DFT results

Calculations on hexagonal MoReS₄ (P6̄m2) with PET-OMat-S (machine-learned potential) (remark: doubtful: it includes the strain energy of another functional's geometry) yield a ΔEf of -0.6 eV atom⁻¹. With r2SCAN, we obtain for orthorhombic ordered Sn₀.₅Si₀.₅O₂ (C222₁) a ΔEf of -2.2 eV atom⁻¹. With PBEsol, we obtain for Cd6SSe3Te2 (C2/m) a ΔEf of -0.4 eV atom⁻¹. Calculations on h-BN (P63/mmc) with rVV10 yield a ΔEf of -1.3 eV atom⁻¹. Experiment gives it a formation enthalpy of -254.4 kJ/mol (hexagonal, 298 K). Calculations on tetragonal PbMg₄S₅ (I4/mmm) with LDA yield a ΔEf of -1.3 eV atom⁻¹. With PBE, we obtain for rhombohedral Y₃Fe₂In₇ (R3̄m) a ΔEf of -0.1 eV atom⁻¹. Calculations on monoclinic Ga₃PAsSb (Cm) with PBE+D4 yield a ΔEf of -0.2 eV atom⁻¹. Calculations on SrCaMn2O6 (P4/mmm) with PBE (remark: not the ground state; doubtful: it includes the strain energy of another functional's geometry) yield a ΔEf of -2.3 eV atom⁻¹.